{"formula": "La2Pd4As3P", "sg": "Amm2", "xc": "LAK", "remark": "doubtful: it includes the strain energy of another functional's geometry", "mixing enthalpy with respect to I4/mmm LaPd2As2 and I4/mmm LaPd2P2 [meV per atom]": 3.362}